## BaSb3 (C2/m, monoclinic)
r2SCAN+rVV10 results
C44: 15.1 GPa
C55: 24.5 GPa
C66: 27.1 GPa
C15: 4.2 GPa
C25: -2.1 GPa
C35: 2.9 GPa

## Ho(SeO3)F (P21/c)
DFT (r2SCAN) results
C44: 45.5 GPa
C55: 34.9 GPa
C66: 44.9 GPa
C15: -7.8 GPa
C25: -13.4 GPa
C35: -12.6 GPa

## AuBa2Si3 (Fmmm, orthorhombic)
DFT (r2SCAN) results
C11: 146 GPa
C12: 27.9 GPa
C13: 32.2 GPa
C22: 103 GPa
C23: 28.5 GPa
C33: 145 GPa

## TiRbI3 (P1, triclinic)
r2SCAN+U+rVV10 results
C11: 21.2 GPa
C12: 10.5 GPa
C13: 10.5 GPa
C22: 24.2 GPa
C23: 11.4 GPa
C33: 23.9 GPa